Simulation summary

With r²SCAN+D3(BJ), we obtain for Lu substituting for Te (site 3 of 3) in alpha-As2Te3 (C2/m) (1 in 18) an average distance from the dopant site to its 3 nearest neighbors of 3.003 Å and a volume change per atom of -1.598 %.
With r²SCAN, we obtain for substitutional Te on the S site in tetragonal Be2SSe (P-4m2) (on 1 of 16 sublattice sites) a calculated largest gap near E_F of 2.885 eV and a calculated gap between the highest occupied and lowest unoccupied levels of 2.885 eV.
With HSE, we obtain for Mn substituting for Ti (site 5 of 5) in Ti7VSi8 (Pmmm) (1 in 14) a N(E) within ~0.4 eV of E_F of 0.403 states/eV per atom, a spin polarization around the Fermi energy of -1.61 %, a total magnetic moment per cell of 4.054 μB and a largest on-site spin moment of 3.824 μB.
With r²SCAN, we obtain for a neutral Ge-on-Cr antisite in CrNiGe (Cmcm) (24-atom cell) a N(E) within ~0.4 eV of E_F of 0.449 states/eV per atom, a spin polarization around the Fermi energy of -2.10 %, a total magnetic moment per cell of 2.245 μB and a largest on-site spin moment of 3.026 μB.
Calculations on the (110) face of orthorhombic SnGe2Se2Te (Cmc2_1) (d_slab = 17.1 Å) with HSEsol yield a calculated E_g of 1.14 eV.
With r²SCAN+SOC, we obtain for substitutional Mg on the In site in tetragonal Au6In (P4/mmm) (on 1 of 4 sublattice sites) (remark: doubtful: it includes the strain energy of another functional's geometry) an energy of substitution of -1.18 eV.
With r²SCAN, we obtain for the (10-10) face of rhombohedral Na3LaCl6 (R-3) (d_slab = 8.1 Å) an IP of 7.21 eV.
With GGA-PBEsol, we obtain for orthorhombic Rb2Na2MgCd3Bi4 (Fmm2) a shear sound speed (polycrystalline) of 1.175 km/s and a Debye temperature derived from elastic moduli of 121.8 K.
With r²SCAN, we obtain for substitutional Pb on the Pd site in C11b Ti2Pd (on 1 of 9 sublattice sites) an a-axis lattice constant of 3.116 Å, a unit cell dimension c of 10.10 Å, an average distance from the dopant site to its 8 nearest neighbors of 2.823 Å and a volume change per atom of 2.574 %.
Calculations on Fe substituting for Ru (site 2 of 3) in BiRu3O6 (R3) (1 in 9) with r²SCAN+rVV10 yield a spin polarization around the Fermi energy of -1.16 % and a largest on-site spin moment of 3.837 μB.
Calculations on a neutral O vacancy (next to 4 Bi) in BaBi4O6Cl2 (I4/mmm) (26-atom cell, from the pure elements) with MACE-MPA-0 (machine-learned potential) (remark: doubtful: it includes the strain energy of another functional's geometry) yield a ΔE_f of 3.89 eV.
Calculations on Rb2CaZn2Se3S (Cm) with r²SCAN+D4 yield a static dielectric constant κ of 9.4.
With HSE, we obtain for tetragonal LaIrPdGa2 (P4/nmm) a calculated E_g of 0.00 eV.
Calculations on monoclinic Ag2HgGeS3Se (Cm) with r²SCAN yield a calculated largest gap near E_F of 0.431 eV and a calculated gap between the highest occupied and lowest unoccupied levels of 0.431 eV.
Calculations on Ni substituting for Mo in scheelite-type CaMoO4 (I41/a) (1 in 4) with HSE (remark: doubtful: it includes the strain energy of another functional's geometry) yield an energy of substitution of 10.79 eV.
With MVS, we obtain for monoclinic MgGaAlS3Se (Cm) an absorption edge at α = 10 μm⁻¹ of 4.348 eV, a reflectivity R(λ = 589 nm) of 14.88 %, a refractive index n (λ = 589 nm) of 2.256, an optical extinction coefficient at a wavelength of 589 nm of 0.000, a refractive index n (λ = 193 nm) of 2.778 and an optical extinction coefficient at a wavelength of 193 nm of 1.293.
With LDA, we obtain for CaMg14Zr (P4/mmm) a N(E) within ~0.4 eV of E_F of 0.595 states/eV per atom.
Calculations on Hf2Te3Se (Pm) with MACE-MPA-0 (machine-learned potential) (remark: doubtful: it includes the strain energy of another functional's geometry) yield a heat of formation of -0.97 eV per atom.
Calculations on the (100) face of tetragonal InAl2As2Sb (I-4m2) (d_slab = 10.6 Å) with LDA (remark: doubtful: it includes the strain energy of another functional's geometry) yield a surface energy per unit area of 0.74 J/m2.
With r²SCAN, we obtain for monoclinic Ni7Li4Cu (Pm) a heat of formation of 0.05 eV per atom.
With GGA-PBEsol, we obtain for a neutral Sn antisite on the Ir site in trigonal Sc3Ir2NiSn3 (P31m) (27-atom supercell) a N(E) within ~0.4 eV of E_F of 0.370 states/eV per atom.
With r²SCAN+D3(BJ)-ATM, we obtain for substitutional Ge on the P site (site 1 of 2) in monoclinic Al5P2As2Sb (Cm) (on 1 of 10 sublattice sites) an energy of substitution of 2.19 eV.
With HSE, we obtain for Au substituting for Mg in MgLa2MoO6 (C2/m) (1 in 4) a N(E) within ~0.4 eV of E_F of 0.066 states/eV per atom, a spin polarization around the Fermi energy of 100 %, a total magnetic moment per cell of 7 μB and a largest on-site spin moment of 1.120 μB.
Calculations on the (0001) face of trigonal Mo2Cr (P-3m1) (d_slab = 10.6 Å) with LDA yield a N(E) within ~0.2 eV of E_F of 0.777 states/eV per atom.
Calculations on triclinic Zn4HgSeTe4 (P1) with Stillinger-Weber (force field) yield a bulk modulus B of 57 GPa.
Calculations on the (110) face of tetragonal Tl5Br4I (I4/mmm) (d_slab = 13.3 Å) with r²SCAN yield an IP of 5.36 eV.
Calculations on the (11-20) face of trigonal Cd3STe2 (P3m1) (d_slab = 11.1 Å) with GGA-PBEsol yield a surface energy per unit area of 0.23 J/m2.
With HLE17, we obtain for the (110) face of tetragonal ScZrN2 (P4/mmm) (d_slab = 11.3 Å) a calculated E_g of 0.00 eV.
With MGGAC, we obtain for a two-dimensional crystal of rhombohedral CdAt2 (R-3m) (1 monolayer) an IP of 6.41 eV.
With r²SCAN+rVV10, we obtain for the (10-10) surface of Ru3Ir2Co (P-3m1) (9.2 Å film) a N(E) within ~0.2 eV of E_F of 1.143 states/eV per atom, a spin polarization around the Fermi energy of -5.16 % and a largest on-site spin moment of 1.994 μB.
With GGA-PBEsol, we obtain for tetragonal LaYBi (I4/mmm) (remark: without LO-TO splitting) a highest-frequency Γ mode without LO–TO splitting of 139 cm-1.
With r²SCAN, we obtain for As substituting for Te (site 2 of 2) in Ba4SeTe3 (Pmmm) (1 in 12) an energy of substitution of 2.48 eV.